TaWCo3 (Cc) / HSE06 hybrid DFT / computed band gap 0.00 eV
InNbO4 (P2/c), Gd substituting for Nb, 1 in 4 / r2SCAN meta-GGA / net spin moment of the cell 5 μB / largest spin moment on one atom 6.655 μB
triclinic Hf2S2SeTe (No. 1), P substitutional on S (site 2 of 4), 1/8 substitution / HSE06+D3(BJ) / density of states within about 0.4 eV of the Fermi level 0.146 states/eV per atom
TiPt4S10 (P-3m1), neutral Pt vacancy (site 2 of 2), 45-atom cell, from the pure elements / HSE06+D3(BJ) (remark: doubtful: it includes the strain energy of another functional's geometry) / formation energy 6.19 eV
tetragonal SrCrF4 (No. 140), Cl substitutional on F, 1/16 substitution / revTPSS / computed widest gap near the Fermi level 1.595 eV / computed gap between filled and empty levels 1.595 eV
monoclinic Ag2Ga2SSe3(1 0 0) surface (No. 5), 16.3 Å thick / r2SCAN+D3(BJ) / ionization energy 6.35 eV
tetragonal MoGeO4(1 1 0) surface (No. 109), 4.5 Å thick / HSE06 hybrid DFT / computed smallest direct gap 3.199 eV / largest spin moment on one atom 0.000 μB
rhombohedral VNi2Si3 (No. 160), neutral antisite Si on the Ni sublattice (next to 5 Si and 3 V), relative to the pure elements, supercell of 24 atoms / rev-vdW-DF2 (remark: doubtful: it includes the strain energy of another functional's geometry) / formation energy 1.95 eV
Rb2PdSSe (Cmc21), neutral Rb vacancy (9-fold site), 30-atom cell / DD-r2SCANH (remark: doubtful) / net spin moment of the cell 0.999 μB
monoclinic CdSnGeO5 (No. 15), neutral Sn vacancy, relative to the pure elements, supercell of 32 atoms / BEEF-vdW (remark: doubtful: it includes the strain energy of another functional's geometry) / formation energy 10.65 eV
RbNiBr3 (P63/mmc), (10-10) surface, 6.3 Å film / r2SCAN+rVV10 (remark: not the ground state) / electron affinity 3.64 eV
CuCoSnS4 (Imma) / r2SCAN meta-GGA / lattice constant a 7.004 Å / lattice constant b 7.137 Å / lattice constant c 9.985 Å